Crystal, Space group, System, Theory, Result
zinc-blende SnC(110) surface, -, 7.2-Å-thick slab passivated with hydrogen, SevenNet-0 (machine-learned potential), excess energy per unit surface area vs. the bulk and free H2 molecules -0.105 J/m^2
In2TeSe, P3m1, -, r2SCAN+D3(BJ), unit cell dimension a 4.176 angstrom; lattice parameter c 17.29 angstrom; ρ 5.548 g/cm³; average nearest-neighbor distance 2.741 angstrom; average spacing between neighboring layers 8.642 angstrom